Al2HfZn3 (P4/mmm)
functional: MS2
remark: doubtful: it includes the strain energy of another functional's geometry
enthalpy of formation: -0.07 eV atom⁻¹

BeS3Se2Zn4 (R3m)
functional: PBEsol+D3(BJ)
enthalpy of formation: -0.76 eV atom⁻¹

IrSn2 (Fm-3m)
functional: DFT (PBEsol)
enthalpy of formation: -0.31 eV atom⁻¹

CNb2Sb (R-3m)
functional: r2SCAN meta-GGA
enthalpy of formation: -0.47 eV atom⁻¹